BaLa3SbSi3O13 [P21] | r2SCAN meta-GGA | modulus of rigidity (G) 43 GPa | modulus of elasticity in tension 110 GPa
KAgZnTe2 [Pnma] | r2SCAN+rVV10 | modulus of rigidity (G) 17 GPa | modulus of elasticity in tension 44 GPa
AuCdZn2 [No. 63] | DFT (PBEsol) | modulus of rigidity (G) 28 GPa | modulus of elasticity in tension 77 GPa
lead thiosilicate (Pb2SiS4) [No. 14] | r2SCAN+rVV10 | modulus of rigidity (G) 13 GPa | modulus of elasticity in tension 34 GPa
As2TeS2 [No. 14] | r2SCAN+rVV10 | modulus of rigidity (G) 14 GPa | modulus of elasticity in tension 34 GPa
Be2NiO3 [No. 131] | r2SCAN meta-GGA | modulus of rigidity (G) 116 GPa | modulus of elasticity in tension 297 GPa
Tl4SnTe3 [No. 140] | r2SCAN+rVV10 | modulus of rigidity (G) 18 GPa | modulus of elasticity in tension 46 GPa
MgHf3N [Pm-3m] | r2SCAN meta-GGA | modulus of rigidity (G) 67 GPa | modulus of elasticity in tension 174 GPa
ZnZr2WO8 [No. 2] | r2SCAN meta-GGA | modulus of rigidity (G) 69 GPa | modulus of elasticity in tension 183 GPa
Fe3Sb [No. 59] | r2SCAN meta-GGA | modulus of rigidity (G) 27 GPa | modulus of elasticity in tension 67 GPa
HfTeO5 [No. 15] | r2SCAN meta-GGA | modulus of rigidity (G) 114 GPa | modulus of elasticity in tension 290 GPa
Zn6GaAlSb4Te5 [No. 4] | r2SCAN+rVV10 | modulus of rigidity (G) 25 GPa | modulus of elasticity in tension 65 GPa